crystal & symmetry & method & calculated E$_{g}$ [eV] \\
\hline
GeSiN$_{2}$O & Cc & PBE & 3.73 \\
cristobalite-type BAsO$_{4}$ & I-4 & PBE0@PBE & 7.25 \\